*C₂H₅ + *O → *CH₃CH + *OH on Ni(111); harmonic transition-state theory on optB88-vdW//rev-vdW-DF2 (remark: the same calculation in rev-vdW-DF2 missed its lab check on barriers); log10 of the forward rate constant in s⁻¹ (200 °C, per site at unit coverages) 1.2; log10 of the forward rate constant in s⁻¹ (300 °C, per site at unit coverages) 3.3; log10 of the forward rate constant in s⁻¹ (400 °C, per site at unit coverages) 4.8; log10 of the backward rate constant in s⁻¹ (300 °C, per site at unit coverages) 2.7
dissociation step *Al(CH₃)₃Br → *Al(CH₃)₂Br + *CH₃ on the (321) facet of Mo; harmonic transition-state theory on r2SCAN+rVV10//rev-vdW-DF2 (remark: the same calculation in rev-vdW-DF2 missed its lab check on barriers; the saddle is mainly another motion than the bond's breaking); log10 of the forward rate constant in s⁻¹ (200 °C) 10.5; log10 of the forward rate constant in s⁻¹ (300 °C) 10.9; log10 of the forward rate constant in s⁻¹ (400 °C) 11.1; log10 of the backward rate constant in s⁻¹ (300 °C, per site at unit coverages) -3.5
cyclo[CH(SiCl₂)CHCHCHCH]* → cyclo[CH(SiCl)CHCHCHCH]* + Cl* on the Sc/Si-terminated ScSi(010) surface (axes c < a < b); harmonic transition-state theory on r2SCAN+rVV10//rev-vdW-DF2 (remark: the same calculation in rev-vdW-DF2 missed its lab check on barriers; the program warned about an electronic state; the saddle is mainly another motion than the bond's breaking; further bonds break past the saddle); log10 of the forward rate constant in s⁻¹ (200 °C) 7.4; log10 of the forward rate constant in s⁻¹ (300 °C) 8.3; log10 of the forward rate constant in s⁻¹ (400 °C) 8.9; log10 of the backward rate constant in s⁻¹ (300 °C, per site at unit coverages) 9.9
hfac ligand loss on Ir(211) (IrO(hfac)* → IrO* + hfac*), hfac: hexafluoroacetylacetonate; harmonic transition-state theory on r2SCAN+rVV10//rev-vdW-DF2 (remark: the same calculation in rev-vdW-DF2 missed its lab check on barriers; the saddle is mainly another motion than the bond's breaking); log10 of the forward rate constant in s⁻¹ (200 °C) 6.6; log10 of the forward rate constant in s⁻¹ (300 °C) 7.7; log10 of the forward rate constant in s⁻¹ (400 °C) 8.5; log10 of the backward rate constant in s⁻¹ (300 °C, per site at unit coverages) 1.6